{"compound": "C₈H₁₈O₄S₄", "space_group": "#15", "method": "r2SCAN+rVV10 shifted to the HSE06 gap", "refractive index at long wavelengths": 1.73, "electronic permittivity": 2.98, "refractive index at 589 nm": 1.76, "birefringence at long wavelengths": 0.116, "birefringence at 589 nm": 0.136, "Abbe number": 34}
{"compound": "Tl₂KCsI₄", "space_group": "#10", "method": "r2SCAN+SOC", "valence spin splitting [meV]": 0.00, "valence spin splitting coefficient α [eV Å]": 0.00, "conduction spin splitting [meV]": 0.00, "conduction spin splitting coefficient α [eV Å]": 0.00}
{"compound": "RbBe2(BO3)F2", "space_group": "R-3c", "method": "r²SCAN", "electrons per atom (filled shells, Rb 4p)": 6.0, "band centre from the valence band top (filled shells, Rb 4p) [eV]": -7.29, "electrons per atom (filled shells, B 2p)": 1.1, "band centre from the valence band top (filled shells, B 2p) [eV]": -3.98, "electrons per atom (filled shells, O 2p)": 5.0, "band centre from the valence band top (filled shells, O 2p) [eV]": -2.61}
{"compound": "SnPt₆Ba₂P", "space_group": "#12", "method": "r²SCAN", "mean Bader charge (Ba) [e]": 1.38, "mean Bader charge (Pt) [e]": -0.59, "mean Bader charge (Sn) [e]": 0.66, "mean Bader charge (P) [e]": 0.15}
{"compound": "Li2C2N8·2H2O", "space_group": "P-1", "method": "r2SCAN+rVV10", "elastic constant (C24) [GPa]": 0.2, "elastic constant (C25) [GPa]": -9.1, "elastic constant (C26) [GPa]": 5.5, "elastic constant (C34) [GPa]": 5.0, "elastic constant (C35) [GPa]": -22.2, "elastic constant (C36) [GPa]": 0.3}
{"compound": "Ba3Ga2HfO8", "space_group": "P-3m1", "method": "r²SCAN", "mean electron mass [electron masses]": 0.44}
{"compound": "BiGa₂Ca₆", "space_group": "#71", "method": "r²SCAN", "volume [Å³ per atom]": 32}
{"compound": "Ga₃InCa₃", "space_group": "#12", "method": "r²SCAN", "width of hyperbolic range [eV]": 0.00, "mean interband ε2 from 800 to 2500 nm": 26}
{"compound": "Tl₂GeSe₃", "space_group": "#2", "method": "r2SCAN+rVV10", "elastic constant (C45) [GPa]": 0.8, "elastic constant (C46) [GPa]": -0.5, "elastic constant (C56) [GPa]": -0.1}
{"compound": "BiAgGe₂Se₆", "space_group": "#15", "method": "r2SCAN+rVV10", "field gradient Vzz (Ag) [×10²¹ V/m²]": -14.5, "field gradient's asymmetry (Ag)": 0.31, "field gradient Vzz (Bi) [×10²¹ V/m²]": -5.06, "field gradient's asymmetry (Bi)": 0.29, "quadrupole coupling size (Bi) [MHz]": 51.7, "highest NQR line (Bi) [MHz]": 8.55}
{"compound": "BiInS2", "space_group": "C2/c", "method": "r2SCAN+rVV10", "electrons per atom (filled shells, In 5p)": 1.6, "electrons per atom (filled shells, S 3p)": 4.7, "band centre from the Fermi level (filled shells, S 3p) [eV]": -3.12}
{"compound": "InTaRh₂", "space_group": "#139", "method": "r²SCAN", "resistivity times mean free path along worst axis [×10⁻¹⁶ Ω m²]": 36.2}
{"compound": "IrMgKH₆", "space_group": "#149", "method": "r²SCAN", "mean electron mass [electron masses]": 1.00}
{"compound": "Tl(NO₃)₃·3H₂O", "space_group": "#148", "method": "r2SCAN+rVV10", "electrons per atom (filled shells, Tl 6s)": 0.8, "band centre from the valence band top (filled shells, Tl 6s) [eV]": -6.08, "electrons per atom (filled shells, Tl 6p)": 0.8, "band centre from the valence band top (filled shells, Tl 6p) [eV]": -5.01, "electrons per atom (filled shells, N 2p)": 1.8, "band centre from the valence band top (filled shells, N 2p) [eV]": -7.44}
{"compound": "Ni₂Nb₄C", "space_group": "#227", "method": "r²SCAN", "wavelength (dip in reflectance) [nm]": 440, "reflectance (dip in reflectance) [%]": 52}
{"compound": "C₁₂H₁₁Br₂CuN₃", "space_group": "#4", "method": "r2SCAN+rVV10", "electrons per atom (filled shells, H 1s)": 0.7, "band centre from the valence band top (filled shells, H 1s) [eV]": -6.45, "electrons per atom (filled shells, Br 4p)": 5.3, "band centre from the valence band top (filled shells, Br 4p) [eV]": -2.39}